DFT results

r2SCAN meta-GGA predicts that an O atom (bonded to 2 In and 1 Ga; 3.51 Å from the defect) at interstitial H (charge -1; as a hydroxyl; nearest metals Ga at 2.4 Å, In at 2.5 Å, In at 2.7 Å, In at 2.7 Å and In at 2.8 Å) in amorphous In-Ga-O with In:Ga = 2:1 (remark: not checked against measurements; a learned potential made the glass; metals trap two of the electrons, and in HSE06 such forms are almost never as stable as charge +1; without the cell's charged background, about 0.2 eV higher per unit of positive charge; with the core hole its sign may differ) has an O 1s binding energy shift without final-state effects, relative to the O average in the defect-free film of -1.01 eV and a change in the atom's initial-state O 1s binding energy on introducing the defect of -0.47 eV.